Computed values

optB88-vdW//rev-vdW-DF2 gives the reaction Ir(hfac)(CO)2* → Ir(CO)2* + hfac* on Ir(211) precovered with 7.7 NH per nm² (1.82 nm² cell, hfac: hexafluoroacetylacetonate) (remark: the same calculation in rev-vdW-DF2 missed its lab check on clean surfaces' barriers; the barrier may be far too high, as the path may not begin at the reactant's lowest pose; DFT didn't follow the whole path) a saddle-point energy with respect to the gaseous reactant of -1.18 eV.

r2SCAN molecular dynamics gives the recoil ejection of SiHO from the surface of Si0.5Ge0.5(100)-(2×1), with one H on each dimer atom, then modified (added O: 1.6 per nm²) (kick along the outward normal to the group SiHO as a whole with ligands that it shared with its neighbours, which has 2 Si-Ge and 1 O-Si bonds to the surface and whose Si lies 1.36 Å below the highest atom, 1.22 nm² cell at 0 K, one trajectory after a recoil of 10.34 eV) a max. SiHO restoring force of 5.52 eV/Å, a vertical displacement of SiHO at maximum force of 0.780 Å, an ejection angle from the surface normal as the SiHO clears the surface of 33 degrees, a parallel kinetic energy E∥ of SiHO on clearing the surface of 0.42 eV, a kinetic energy of SiHO in its center-of-mass frame as it clears the surface of 0.63 eV and a kinetic energy Ek of the slab as the SiHO comes free of the surface of 0.87 eV.

r2SCAN on HSE06 geometries predicts that the Li_i-Zn_Ga associate in monoclinic Ga2O3 (charge +2, spin 1, on the Ga site with 4 O at a mean 1.84 Å, about Cs symmetry, nucleus: Ga with 4 O at 1.82 to 1.89 Å, 1.89 Å from the atom with the most spin, mean of 2 alike) has a ⁶⁹Ga quadrupole coupling constant of 22.1 MHz and a net spin within the atom's Voronoi cell of -0.006 electrons.

RPBE on rescaled r2SCAN geometries gives the V_Si–H complex in Ti3SiC2 (P63/mmc) (H next to 3 Ti, including the vacancy's formation, H taken from H2 gas, removed Si referred to the pure element) (remark: not checked against measurements) an E_sol (no ZPE) of 1.36 eV and an energy of dissolution (r2SCAN ZPVE included) of 1.43 eV.